Calculated properties

monoclinic hafnium zirconium titanium silicide HfZr2TiSi4 [Pm, no. 6], neutral native Si interstitial, cell size N_atoms = 32 by r²SCAN → maximum host-atom displacement 0.431 Å
WMoSe4 [C2/m], neutral Se interstitial, 24-atom cell by r2SCAN+rVV10 (remark: doubtful: the cells may differ in a second way, such as a distortion that only some of them made, so their differences needn't come from the stated change) → maximum host-atom displacement 1.009 Å
hexagonal ordered W0.5Mo0.5Te2 [P-6m2, no. 187], neutral interstitial H, cell size N_atoms = 24 by rev-vdW-DF2 → maximum host-atom displacement 0.081 Å
CdP2 [Pna21], neutral Li interstitial, 24-atom cell by r²SCAN → maximum host-atom displacement 0.287 Å